Calculated properties

crystal & symmetry & system & theory & remark & highest optical phonon frequency at Γ [cm-1] \\
\hline
Pt$_3$Ga & Pm-3m, No. 221 & using the Pt$_3$Pb cell parameters & DFT (PBEsol) & without LO-TO splitting & 132 \\